Task: estimate the HSE06 on r2SCAN geometries result for Sn-substituted GaN (P63mc, Ga-site dopant fraction 2.78%, dopant concentration 1.2×10²¹ cm⁻³) (neutral dopants arranged periodically, fixed undoped r2SCAN cell, without spin-orbit interaction) (remark: not checked against measurements).
Answer: E_F − E_C (rigid-band approximation, undoped host at the same electron concentration) 1.329 eV and density of states at E_F with the host bands unperturbed and E_F shifted to give the same electron concentration 2e+21 per eV per cm³

Q: What does r2SCAN give for Sb-doped SiGe (F-43m, 2.2×10²⁰ cm⁻³, 0.926% of Ge sites substituted) (ordered alloy, periodically repeated neutral dopants, lattice constants fixed at the undoped r2SCAN values, no SOC) (remark: not checked against measurements)?
A: The E_F − E_C (rigid-band approximation, undoped host at the same electron concentration) is 0.105 eV and the density of states at E_F with the host bands unperturbed and E_F shifted to give the same electron concentration is 3.1e+21 per eV per cm³.